Simulation summary

orthorhombic Zr2CoPt in Amm2 | r²SCAN | electronic density of states at the Fermi level N(E_F) 0.68 per eV per atom
rhombohedral Ti3ON in R3c | r²SCAN | electronic density of states at the Fermi level N(E_F) 0.58 per eV per atom
hexagonal Yb5Si3 in P6_3/mcm | r²SCAN | electronic density of states at the Fermi level N(E_F) 2.70 per eV per atom
orthorhombic Mg3MnN4 in Pmn2_1 | r²SCAN | electronic density of states at the Fermi level N(E_F) 0.35 per eV per atom
tetragonal Ni4Pt5Ag in P4/mmm | r²SCAN | electronic density of states at the Fermi level N(E_F) 0.85 per eV per atom
tetragonal Ni6AlGe in P4/mmm | r²SCAN | electronic density of states at the Fermi level N(E_F) 0.66 per eV per atom
LaNiPdSbAs in P4/nmm | r²SCAN | electronic density of states at the Fermi level N(E_F) 0.39 per eV per atom
Ba3Pd4In2 in C2/m | r²SCAN | electronic density of states at the Fermi level N(E_F) 0.47 per eV per atom
monoclinic Y6RhSe5 in C2/m | r²SCAN | electronic density of states at the Fermi level N(E_F) 0.57 per eV per atom
Y2Ni4ZnSn3 in P-4m2 | r²SCAN | electronic density of states at the Fermi level N(E_F) 0.63 per eV per atom
tetragonal Pd2Bi in I4/mmm | r²SCAN | electronic density of states at the Fermi level N(E_F) 0.39 per eV per atom
orthorhombic V2Ru3Ge in Cmmm | r²SCAN | electronic density of states at the Fermi level N(E_F) 0.47 per eV per atom
orthorhombic BaPdZn2Ga in Imm2 | r²SCAN | electronic density of states at the Fermi level N(E_F) 0.42 per eV per atom
monoclinic Pd3Bi2Sb2 in C2/m | r²SCAN | electronic density of states at the Fermi level N(E_F) 0.40 per eV per atom
monoclinic Mg2Ag2Au in C2/m | r²SCAN | electronic density of states at the Fermi level N(E_F) 0.27 per eV per atom
orthorhombic SrZn4Ga2 in Cmmm | r²SCAN | electronic density of states at the Fermi level N(E_F) 0.27 per eV per atom
triclinic Yb2CoOsO6 in P-1 | r²SCAN+U | electronic density of states at the Fermi level N(E_F) 0.96 per eV per atom
hexagonal YCo3GeB in P6/mmm | r²SCAN | electronic density of states at the Fermi level N(E_F) 0.32 per eV per atom
monoclinic La4Ni2Cu in Cc | r²SCAN | electronic density of states at the Fermi level N(E_F) 0.81 per eV per atom
Nb4NiInC2 in P-6m2 | r²SCAN | electronic density of states at the Fermi level N(E_F) 0.49 per eV per atom
tetragonal Mg4InSn in P4/mmm | r²SCAN | electronic density of states at the Fermi level N(E_F) 0.28 per eV per atom
monoclinic Co2Te3Se in C2/m | r²SCAN+rVV10 | electronic density of states at the Fermi level N(E_F) 0.49 per eV per atom
hexagonal PdBi in P6_3/mmc | r²SCAN | electronic density of states at the Fermi level N(E_F) 0.42 per eV per atom
trigonal CaSnRuO6 in P-31c | r²SCAN | electronic density of states at the Fermi level N(E_F) 0.45 per eV per atom
MgIr6Ga5 in Cmmm | r²SCAN | electronic density of states at the Fermi level N(E_F) 0.12 per eV per atom
monoclinic Sr2Pd6SiSb in C2/m | r²SCAN | electronic density of states at the Fermi level N(E_F) 0.41 per eV per atom
tetragonal YNiBN in P4/nmm | r²SCAN | electronic density of states at the Fermi level N(E_F) 0.33 per eV per atom
orthorhombic ScPt in Cmcm | r²SCAN | electronic density of states at the Fermi level N(E_F) 0.71 per eV per atom
hexagonal CaPt in P6_3/mmc | r²SCAN | electronic density of states at the Fermi level N(E_F) 0.31 per eV per atom
tetragonal MgZn2Al2 in I4/mmm | r²SCAN | electronic density of states at the Fermi level N(E_F) 0.24 per eV per atom
monoclinic Nb4Ru in C2/m | r²SCAN | electronic density of states at the Fermi level N(E_F) 0.71 per eV per atom
hexagonal Nb2Ni3Ge in P6_3/mmc | r²SCAN | electronic density of states at the Fermi level N(E_F) 0.52 per eV per atom